Computed values

Formula & Case & Theory & Lowest Wiberg bond order from Ru to the ligand's ring N & Highest Wiberg bond order from Ru to the ligand's ring N & min. Ru–O(aqua) Wiberg bond order (WBO) & max. WBI(Ru–OH2) \\
\hline
[Ru(CH$_{2}$N$_{5}$)$_{2}$(H$_{2}$O)$_{4}$] in aqueous solution & octahedral, singlet, ligand bound by 2 ring N; ligand, in any protonation state: 5-aminotetrazolate & ωB97M-V/SMD//B3LYP-D4 with no outer waters & 0.47 & 0.50 & 0.23 & 0.30 \\